DFT results

CH2C(C)C(C)CHO on Ru(0001) was studied in rev-vdW-DF2, where its minimum adsorbate–surface C–Ru distance equals 1.98 Å, its minimum adsorbate–surface O–Ru distance equals 2.12 Å, its r_max(C–C), adsorbate-internal bonds equals 1.49 Å and its intra-adsorbate C–O bond length equals 1.33 Å.